Simulation summary

- AlBP₂ (P4̄m2, tetragonal): DFT-PBEsol volume 15.7 Å³ per atom
- HfSTe (P3m1, trigonal): PBE+D3(BJ) volume 25.1 Å³ per atom
- Ga₄CdZnO₈ (F4̄3m, cubic): MACE-MPA-0 (machine-learned potential) volume 11.4 Å³ per atom
- Zr2MoWTe16 (I422): SevenNet-l3i5 (machine-learned potential) volume 31.1 Å³ per atom
- CrMoSi₄ (C2/m, monoclinic): DFT-PBEsol volume 12.5 Å³ per atom
- GeSc2Te4 (I-4m2): DFT-r2SCAN volume 29.2 Å³ per atom
- Au₂CuSc₃Si₃ (Amm2, orthorhombic): PET-OMAD-S (machine-learned potential) volume 16.3 Å³ per atom
- HfTi3S4O4 (Cmmm): WC volume 14.6 Å³ per atom
- NbTiZrN₃ (C2, monoclinic): DFT-PBEsol volume 10.6 Å³ per atom
- Zn₂Hg₂CdTe₅ (Cm, monoclinic): PET-OMat-S (machine-learned potential) volume 33.7 Å³ per atom
- Sn₂Au₂NiAg (Cmcm, orthorhombic): DFT-PBE volume 19.8 Å³ per atom
- LaFeSi (P4/nmm): DFT-PBEsol volume 19.2 Å³ per atom